With r²SCAN and r²SCAN+rVV10, we obtain for Sr2Hf3S8 (C2/m) a static k value of 17.2.
Calculations on Sr3EuRhO6 (R-3c, #167) with r²SCAN and HSE06 yield a static k value of 14.5.